First-principles data

Task: estimate the HSE12s result for the (010) surface of Ba2Au6AgZn in C2/m, monoclinic (film thickness 13.8 Å).
Answer: density of electronic states g(E) within roughly 0.2 eV on either side of the Fermi level 0.281 states/eV per atom